At the r2SCAN with HSE06 band edges level, interstitial Ge in Sr3GeO5 [P4/ncc] (remark: further charges may be stable) shows a transition level ε(4+/2+) measured from the VBM of 1.37 eV, a transition level ε(4+/2+) measured down from the CBM of 3.25 eV, a transition level ε(2+/0) measured from the VBM of 2.76 eV, a transition level ε(2+/0) measured down from the CBM of 1.87 eV, a transition level ε(0/1-) measured from the VBM of 3.93 eV and a transition level ε(0/1-) measured down from the CBM of 0.69 eV.
At the r2SCAN with HSE06 band edges level, Ca-site La (La_Ca) in CaCuP [P63/mmc] shows a transition level ε(1+/0) measured from the VBM of 0.24 eV and a transition level ε(1+/0) measured down from the CBM of 0.17 eV.
According to r²SCAN, Al on In's site next to Al on In's site in bixbyite In2O3 [Ia-3] has an E_bind (positive = bound) for Al_In× + Al_In× -> (Al_In–Al_In)× of -0.29 eV.
According to r2SCAN with HSE06 band edges, the O vacancy (V_O) in Ga2GeO5 [Cmcm] (at (0, 0.31, 0.59), Wyckoff 8f, defect E_form minimized over allowed chemical potentials) has a formation energy for E_F in the middle of the band gap of -0.42 eV.
At the HSE06 level, O-site Cl (Cl_O) in SrCa3O4 [Pm-3m] (1b site (0.5, 0.5, 0.5)) shows a transition level ε(1+/0) measured from the VBM of 5.00 eV and a transition level ε(1+/0) measured down from the CBM of 0.03 eV.
According to r2SCAN+U, the (001) surface of Ag2Ni2TeO6 [C2/m] (ending in half a plane of Ag over 3 O) has an isotropic surface stress f (tensile positive) of -0.3 N/m.
According to HSE06, Ti-site Nd (Nd_Ti) in Ti2O(PO4)2 [P-1] (Wyck. 2i, x/a = 0.28, y/b = 0.77, z/c = 0.15) (remark: further charges may be stable; 4f levels left out) has a transition level ε(1+/0) measured from the VBM of 0.61 eV, a transition level ε(1+/0) measured down from the CBM of 4.18 eV, a transition level ε(0/1-) measured from the VBM of 0.81 eV and a transition level ε(0/1-) measured down from the CBM of 3.99 eV.
At the r²SCAN level, Y2ZnS4 (121) [Pnma] (terminated by half a layer of S over S, half a layer of S and S, from the bulk band edges) shows a CBM depth below vacuum of 3.87 eV.
At the HSE06 level, CrNbO4 (010) [C2/m] (terminated by CrNbO4 over CrNbO4, from the bulk band edges) shows an ionization energy of 6.82 eV.
According to r2SCAN with HSE06 band edges, Cu-site Mg (Mg_Cu) in Cu6TaNbSe8 [F-43m] (remark: further charges may be stable) has a no. of unpaired electrons for defect charge +1 of 0.00 and a no. of unpaired electrons for defect charge 0 of 1.
According to HSE06, KOH (100) [P21/c] (terminated by H over O, from the bulk band edges) has a CBM depth below vacuum of -0.90 eV.
At the RPA+ on r2SCAN's orbitals level, migration of the Au interstitial in AlN (wurtzite, 1- charge state) (remark: this method missed its lab check) shows a migration barrier in the (0 0 1) plane of 0.55 eV.
At the r2SCAN+rVV10 with HSE06 band edges level, N on S's site in InGeS3 [P-31m] shows a ZPL energy for hole capture by the -1 charge state of 0.96 eV, a d_FC (hole capture, initial charge state -1) of 0.45 eV, an average phonon energy ⟨ħω⟩ for hole trapping at a defect of charge -1 of 27 meV, a lower-bound Huang-Rhys factor for capture of a hole by the defect with charge -1 of 16.6, a classical hole capture barrier (q = -1) of 0.14 eV and a vertical emission energy for radiative hole capture by the -1 state of 0.51 eV.
According to r2SCAN with HSE06 band edges, Sc on Sr's site in SrSc2F8 [C2/m] (in the growth that favours it most) (remark: further charges may be stable) has a formation energy for E_F in the middle of the band gap of -1.17 eV.
At the r2SCAN with HSE06 band edges level, O-site F (F_O) in high-temperature BaGeO3 (4a site at x = 0.24, y = 0.1, z = 0.59, growth conditions giving the lowest defect formation energy) shows a ΔE_f(q = +1) with the Fermi energy at the VBM of -2.27 eV, a ΔE_f(q = 0) with the Fermi energy at the VBM of 1.79 eV and a ΔE_f(q = -1) with the Fermi energy at the VBM of 5.06 eV.
According to r²SCAN, half-Heusler MnPtSb (110) (terminated by MnPtSb over MnPtSb) has a surface energy γ of 1.12 J/m^2.